At the DFT (r2SCAN) level, AsGe₂Ni₂Y in I4/mmm, tetragonal (spin-paired calculation) shows a crystal density of 7.30 g cm⁻³, an atomisation energy per atom of 4.71 eV per atom and a D(E_F) of 0.33 per eV per atom.
At the DFT (r2SCAN) level, CuKS in P4/nmm, tetragonal shows a crystal density of 3.67 g cm⁻³, an energy above the convex hull of competing phases of 122 meV/atom and an atomisation energy per atom of 3.31 eV per atom.
According to DFT (r2SCAN), Cl₆InLi₃ in Fmmm, orthorhombic has a crystal density of 2.73 g cm⁻³, an energy above the convex hull of competing phases of 12 meV/atom and an atomisation energy per atom of 3.28 eV per atom.
According to r²SCAN+U, MoO₁₂P₂Th₂ in C2/c, monoclinic has a crystal density of 3.94 g cm⁻³.
At the DFT-PBE level, Fe3Sn2Sb in P6/mmm shows a crystal density of 7.98 g cm⁻³, an energy above the convex hull of competing phases of 44 meV/atom, an atomisation energy per atom of 3.92 eV per atom and a D(E_F) of 0.69 per eV per atom.
According to DFT (r2SCAN), PtSiY in P6̄m2, hexagonal has a crystal density of 8.66 g cm⁻³, an energy above the convex hull of competing phases of 44 meV/atom, an atomisation energy per atom of 6.07 eV per atom and a D(E_F) of 0.68 per eV per atom.
In the lab, MnSe (α, Fm-3m) shows a cohesive energy of 697.5 kJ/mol (298 K, mass spectrometry). In the lab, MnSe (α, NaCl type, Fm-3m) shows a density of 5.47 g/cm³ (X-ray lattice constant). At the r²SCAN+rVV10 level, NiAs-type MnSe shows a crystal density of 5.72 g cm⁻³, an energy above the convex hull of competing phases of -199 meV/atom and an atomisation energy per atom of 4.01 eV per atom.
Experimentally, Cl3Cr (hexagonal) has a density of 2.87 g/cm³ (298 K). Experimentally, Cl3Cr (phase not stated) has a cohesive energy of 3.19 eV per atom (heats of formation). At the DFT (r2SCAN) level, Cl₃Cr in R3̄c, rhombohedral shows a crystal density of 3.19 g cm⁻³, an energy above the convex hull of competing phases of 133 meV/atom and an atomisation energy per atom of 3.24 eV per atom.